Computed values

crystal & space group & method & remark & net magnetic moment μ [μB/atom] \\
\hline
BaCe2O2Te2 & I4/mmm & r²SCAN & the magnetic order is undecided & 0.29 \\
InGaSe3 & Cm & r2SCAN+rVV10 & - & 0.00 \\
KZr2Ni2Bi3 & P-3m1 & r²SCAN & - & 0.00 \\
TlIn8Pb2 & I4/mmm & r²SCAN & - & 0.00 \\
NaScTi2O6 & R-3 & r²SCAN & - & 0.00 \\
Na2Hg7 & R-3m & r²SCAN & - & 0.00 \\
Os12GeSi11 & P3 & r²SCAN & - & 0.00 \\
NiTaVO6 & C2/m & r²SCAN & - & 0.00 \\
ZnHf2Zr3Ta2O16 & P-1 & r²SCAN & - & 0.00 \\
Zr3Nb3C & Fd-3m & r²SCAN & - & 0.00 \\
ScZr4C3ON & R3m & r²SCAN & - & 0.00 \\
LaMn2NTe2 & Pmmn & r²SCAN & - & 0.00 \\